Computed values

formula & space group & case & theory & remark & result \\
\hline
Mo$_{4}$AuGeC$_{2}$ & P$\bar{6}$m2, #187 & -0.8% axial strain in the [11$\bar{2}$0] direction & r2SCAN+SOC & - & calculated E$_{g}$ 0.00 eV \\
NaFeAlH$_{6}$ & P312, #149 & biaxial ε$_{∥}$ = -0.75%, (0001) plane & HSE06 hybrid DFT & - & perpendicular strain ε$_{⊥}$ along the (0001) normal 0.407 % \\
PtLi & Pmmn & - & DFT-LDA & doubtful: it includes the strain energy of another functional's geometry & E$_{f}$ -0.39 eV/atom \\
Sr$_{4}$MgZnSb$_{4}$ & Cm, #8 & biaxial ε$_{∥}$ = +0.75%, (001) plane & DFT (PBEsol) & - & harmonic mean of the directional hole effective masses 0.385 m_0; elastic strain energy 0.674 meV per atom; mean in-plane stress σ$_{∥}$ (positive = tensile) 0.457 GPa \\